Computed values

- cubic Y2O3 (Ia-3), Mo on Y's site, on the 8a site with 6 O neighbours at a mean 2.28 Å: r2SCAN Q_Bader(Mo), q = +3 2.89 e, Q_Bader(Mo), q = +2 2.61 e, Q_Bader(Mo), q = +1 2.27 e, Q_Bader(Mo), q = 0 1.87 e, Q_Bader(Mo), q = -1 1.46 e
- ordered Ga0.125Al0.875N (Cm), Mo replacing Ga (Mo_Ga), alloy with ordered site occupancies: r2SCAN Q_Bader(Mo), q = +3 2.33 e, Q_Bader(Mo), q = +2 2.09 e, Q_Bader(Mo), q = +1 1.83 e, Q_Bader(Mo), q = -1 1.11 e, Q_Bader(Mo), q = -2 0.69 e
- Ta3N5 (Cmcm), interstitial Mo: r2SCAN Q_Bader(Mo), q = +6 2.29 e, Q_Bader(Mo), q = +5 2.08 e, Q_Bader(Mo), q = +4 1.91 e, Q_Bader(Mo), q = +2 1.48 e, Q_Bader(Mo), q = 0 1.13 e
- Mo(110) with an adatom, added Mo atom (originally bonded to 4 Mo) carrying 4 CO, 1.75 nm² cell: r2SCAN+rVV10 (remark: a state may be metastable) Bader atomic charge of Mo 1.34 e, total ligand charge from Bader analysis -4.18 e, outward displacement of the Mo atom 0.50 angstrom, residual coordination number of the Mo atom to the surface 0.0
- tetragonal BaTiO3 (P4mm), Mo on Ba's site: r2SCAN (remark: the perfect host is probably unstable at 0 K) Q_Bader(Mo), q = +4 2.77 e, Q_Bader(Mo), q = +3 2.44 e, Q_Bader(Mo), q = +2 2.18 e